We ran r2SCAN+rVV10 on a regular silicon-silicon bond near the interface of SiO2 on Si0.75Ge0.25(001) biaxially strained to match silicon (1.6 Å into the Si0.75Ge0.25 from interface 1, total charge 0, reaction: Si-Si + NH3 → Si-NH2 + H-Si) (remark: one path at one site in one model; not checked against measurements) and found that its E_TS relative to neutral site + NH3(g) is 2.46 eV and its E_FS − E(site⁰) − E(NH3, gas) is 0.77 eV.

When (Mg, Hf)-codoped wurtzite AlN (12.5% and 12.5% of cation sites, respectively) with consecutive basal planes filled in turn by the dopants (unstrained Al36Mg6Hf6N48 supercell) is calculated with HSE06 hybrid DFT, the c-axis longitudinal speed of sound under open-circuit conditions is 8.74 km s⁻¹.

When the elementary step CH3C(CH2)CH2* + O* → CH3C(CH)CH2* + OH* on Mo(321) is calculated with r2SCAN+rVV10//rev-vdW-DF2 (remark: the same calculation in rev-vdW-DF2 missed its lab check), the reaction barrier referenced to the separately adsorbed reactants is 1.40 eV.

When an O atom (bonded to 1 In, 1 Ga and 1 Zn; 3.64 Å from the defect) at interstitial H (charge +1; as a hydroxyl; nearest metals Ga at 2.3 Å, Ga at 2.4 Å, In at 2.6 Å, Ga at 3.0 Å and Ga at 3.0 Å) in amorphous phase of InGaZnO4 (3 K/ps quench) is calculated with HSE06 on r2SCAN geometries (remark: such values missed their lab check; a learned potential made the glass), the C_Q(¹⁷O) is 5.86 MHz.